Al1 Au1 Ga1 Zr1 in #47 by DFT (r2SCAN) → elastic constant (C11) 194 GPa, elastic constant (C12) 95.4 GPa, elastic constant (C13) 81.3 GPa, elastic constant (C22) 198 GPa, elastic constant (C23) 108 GPa, elastic constant (C33) 181 GPa
Co7 Ti5 in #164 by DFT (r2SCAN) → elastic constant (C11) 255 GPa, elastic constant (C12) 135 GPa, elastic constant (C13) 107 GPa, elastic constant (C33) 261 GPa, elastic constant (C44) 36.6 GPa, elastic constant (C14) 15.1 GPa
As2 Cu1 Ti1 in #129 by DFT (r2SCAN) → elastic constant (C11) 192 GPa, elastic constant (C12) 88.0 GPa, elastic constant (C13) 80.1 GPa, elastic constant (C33) 162 GPa, elastic constant (C44) 46.9 GPa, elastic constant (C66) 60.6 GPa
Al2 Y1 Zn10 in #69 by DFT (r2SCAN) → elastic constant (C11) 139 GPa, elastic constant (C12) 60.2 GPa, elastic constant (C13) 54.4 GPa, elastic constant (C22) 164 GPa, elastic constant (C23) 67.1 GPa, elastic constant (C33) 163 GPa
Al1 Mg2 Pd3 in #65 by DFT (r2SCAN) → elastic constant (C44) 71.7 GPa, elastic constant (C55) 71.7 GPa, elastic constant (C66) 16.2 GPa
Cr3 Ge2 V3 in #155 by DFT (r2SCAN) → elastic constant (C11) 289 GPa, elastic constant (C12) 42.2 GPa, elastic constant (C13) 32.8 GPa, elastic constant (C33) 252 GPa, elastic constant (C44) 133 GPa, elastic constant (C14) 16.9 GPa
Sn6TeSe5 in C2/m by r2SCAN+rVV10 → elastic constant (C44) 47.2 GPa, elastic constant (C55) 47.2 GPa, elastic constant (C66) 28.4 GPa, elastic constant (C15) -20.0 GPa, elastic constant (C25) 25.0 GPa, elastic constant (C35) 2.2 GPa
Fe2 K3 O4 in #43 by r2SCAN+U → elastic constant (C11) 110 GPa, elastic constant (C12) 44.4 GPa, elastic constant (C13) 42.3 GPa, elastic constant (C22) 112 GPa, elastic constant (C23) 52.2 GPa, elastic constant (C33) 104 GPa